Computed values

Compound	Symmetry	Theory	Remark	Result	experiment
SnAuInLi	#216	r2SCAN	-	energy of formation -0.19 eV/atom	-
TiSiC2	#186	PBEsol	-	density 3.572 g/cm³; mean distance to the nearest neighbour 1.931 Å; lattice constant a 3.174 Å; lattice constant c 10.65 Å; mean distance from the Ti site to its 4 nearest neighbours 2.012 Å	-
4H-silicon carbide	-	PBE	-	computed band gap 2.23 eV	band gap 3.23 eV (4H, 300 K)
NbTaN2	#156	SevenNet-0 (machine-learned potential)	without LO-TO splitting	top optical phonon 641 cm-1	-